Simulation summary

r2SCAN+rVV10 gives the band of the O-H stretch of OH bonded to Hf and Si (one mode per cell) at the reacting site before the step O-H* + (O)2HfCl2* → (O)3HfCl* + HCl (earlier: HfCl4 binds at O-H and loses Cl as HCl, then the grafted group loses Cl as HCl to another O-H) on SiO2 (amorphous, surface OH: 4.1 nm⁻²) (cell area 1.5 nm²) (remark: such values missed their lab check in r2SCAN+rVV10; one small patch, and a learned potential made the glass) a harmonic frequency ω of 3646 cm-1, an anharmonicity-corrected wavenumber (Morse model) of 3447 cm-1 and a harmonic vibrational frequency upon H-to-D isotopic substitution of 2654 cm-1.
rev-vdW-DF2 predicts that the band of the symmetric C-H stretch of CH3 bonded to Si (one mode per cell) at the reacting site after the step SiH3CH3(g) → SiH2CH3* + H* (at neighbouring atoms of two dimers in one row (bare Si and bare Ge)) on clean Si(001)-(2×1) surface (cell area 2.4 nm²) (remark: the product may have lower forms) has a harmonic frequency ω of 2921 cm-1.